Computed values

Zr5Rh6In (space group Immm, orthorhombic)
functional: r²SCAN
avg. Bader charge (Zr): 1.63 e
avg. Bader charge (Rh): -1.40 e
avg. Bader charge (In): 0.25 e

MgMnV2O6 (space group C2/c, monoclinic)
functional: r2SCAN+U
ΔHf: -2.48 eV/atom